Simulation summary

In2NbO3 [P2] was studied in r²SCAN, where its formation energy equals -1.9 eV/atom.

GeSiO4 [I-4] was studied in r²SCAN, where its formation energy equals -2.4 eV/atom.

Within r²SCAN, Nb3Pd4C3 [P4/nmm] is found to have a formation energy of -0.4 eV/atom.

Within r²SCAN, CuGa2Si2 [P-4m2] is found to have a formation energy of 0.2 eV/atom.

Within r²SCAN, Tc4Os3Al [Pm] is found to have a formation energy of -0.2 eV/atom.

Within r²SCAN+rVV10, In3SbS4 [P21/m] is found to have a formation energy of -0.6 eV/atom.

TaVGe2 [Cmcm] was studied in r²SCAN, where its formation energy equals -0.1 eV/atom.

Within r²SCAN+U+rVV10, Mg2SnGeO6 [R3] (spin polarization neglected) is found to have a formation energy of -2.4 eV/atom.

Within r²SCAN, Cr2MnP [I-4] (spin polarization neglected) is found to have a formation energy of -0.1 eV/atom.

Within LAK, Ca2Mg3ZnP4 [P-3m1] is found to have a formation energy of -1.0 eV/atom.

Within r²SCAN+rVV10, Ga2GeTe4 [P1] is found to have a formation energy of -0.3 eV/atom.

BiSc3O6 [P21] was studied in r²SCAN+rVV10, where its formation energy equals -3.2 eV/atom.